[PBE+D2] trigonal Se [No. 154], substitutional I, 1 of 27 replaced (remark: doubtful: it includes the strain energy of another functional's geometry): substitution energy = 0.5 eV
[PET-OMat-S+D3(BJ) (machine-learned potential)] BiSeI [Pnma], S substituting for I, 1 in 8: substitution energy = 1.4 eV